Computed values

compound, space group, theory, shear modulus (Hill average) [GPa], Young's modulus (Hill average) [GPa], elastic constant C11 [GPa], elastic constant C12 [GPa], elastic constant C13 [GPa], elastic constant C33 [GPa]
hexagonal TaTiN2, "P-6, hexagonal", PET-OMat-S (machine-learned potential), 152.6, 382.0, 441.2, 176.9, 125.9, 575.7